DFT results

Task: estimate the r2SCAN meta-GGA result for Ti4Ni2In5 (P2/m).
Answer: net magnetization 0.05 μB per atom

Task: estimate the r2SCAN meta-GGA result for Mg3ScY (P-1, triclinic).
Answer: net magnetization 0.10 μB per atom

Q: What does r2SCAN meta-GGA give for Al2C2Cr3Ta (P3m1, trigonal)?
A: The net magnetization is 0.00 μB per atom.

Task: estimate the r2SCAN+rVV10 result for C4H14F6N2O6P2U2 (P2_1/c, monoclinic).
Answer: net magnetization 0.06 μB per atom

Task: estimate the r2SCAN meta-GGA result for Co2La (P6/mmm, hexagonal).
Answer: net magnetization 0.00 μB per atom

Q: What does r2SCAN meta-GGA give for VSb2 (I4/mcm)?
A: The net magnetization is 0.00 μB per atom.

Q: What does r2SCAN meta-GGA give for Ba5Ca7 (Pmm2, orthorhombic)?
A: The net magnetization is 0.01 μB per atom.

Task: estimate the r2SCAN+U result for IrNi2O6Zn (R3, rhombohedral).
Answer: net magnetization 0.10 μB per atom

Q: What does r2SCAN+rVV10 give for CsNiPaSe3 (P2_1/m, monoclinic)?
A: The net magnetization is 0.01 μB per atom.

Task: estimate the r2SCAN meta-GGA result for F2Np2O5Rb3 (I4/mmm, tetragonal).
Answer: net magnetization 0.42 μB per atom

Task: estimate the r2SCAN meta-GGA result for C3Cl5Gd6 (C2/m, monoclinic).
Answer: net magnetization 0.00 μB per atom

Task: estimate the r2SCAN meta-GGA result for CeO2SeY (Cm, monoclinic).
Answer: net magnetization 0.20 μB per atom

Task: estimate the r2SCAN meta-GGA result for Ag3RuF6 (P21/c).
Answer: net magnetization 0.10 μB per atom

Q: What does r2SCAN+U give for Fe2IrO8Sr (P-1, triclinic)?
A: The net magnetization is 0.00 μB per atom.

Q: What does r2SCAN+rVV10 give for KNpPdTe3 (P2_1/m, monoclinic)?
A: The net magnetization is 0.00 μB per atom.

Task: estimate the r2SCAN+rVV10 result for Cs2Na2NpTe4 (C2/m, monoclinic).
Answer: net magnetization 0.00 μB per atom

Q: What does r2SCAN+U+rVV10 give for Br8InMnPb2 (P2/m, monoclinic)?
A: The net magnetization is 0.00 μB per atom.

Q: What does r2SCAN+rVV10 give for YCuMnTe3 (Cmcm)?
A: The net magnetization is 0.00 μB per atom.

Q: What does r2SCAN meta-GGA give for Ce2HfN5Ta (Cmc2_1, orthorhombic)?
A: The net magnetization is 0.00 μB per atom.

Q: What does r2SCAN meta-GGA give for Co10HfSc (Pmmm, orthorhombic)?
A: The net magnetization is 1.28 μB per atom.

Q: What does r2SCAN meta-GGA give for NbPd12V3 (P4/mmm, tetragonal)?
A: The net magnetization is 0.00 μB per atom.

Q: What does r2SCAN+U give for BaCs2O7Pu2 (I4/mmm, tetragonal)?
A: The net magnetization is 0.00 μB per atom.

Q: What does r2SCAN+U give for In2NiO8Pu (C2/m, monoclinic)?
A: The net magnetization is 0.00 μB per atom.

Task: estimate the r2SCAN meta-GGA result for Cu2GdO4Sc (P-3m1, trigonal).
Answer: net magnetization 0.00 μB per atom

Q: What does r2SCAN+rVV10 give for CsGdMgTe3 (Cmcm, orthorhombic)?
A: The net magnetization is 0.00 μB per atom.

Task: estimate the r2SCAN meta-GGA result for FeRhV2 (Pmma, orthorhombic).
Answer: net magnetization 0.00 μB per atom

Q: What does r2SCAN meta-GGA give for AmO4Sr2 (Pbam, orthorhombic)?
A: The net magnetization is 0.00 μB per atom.

Task: estimate the r2SCAN meta-GGA result for Cs2F7Te (C2/c, monoclinic).
Answer: net magnetization 0.00 μB per atom

Task: estimate the r2SCAN+U result for NiV3(PO4)6 (P1).
Answer: net magnetization 0.03 μB per atom

Task: estimate the r2SCAN meta-GGA result for Ga3Ti7 (C2/m, monoclinic).
Answer: net magnetization 0.00 μB per atom

Task: estimate the r2SCAN meta-GGA result for MnUSe3 (Cmcm).
Answer: net magnetization 0.00 μB per atom

Q: What does r2SCAN+rVV10 give for K4Ce3PaS8 (R-3m)?
A: The net magnetization is 0.31 μB per atom.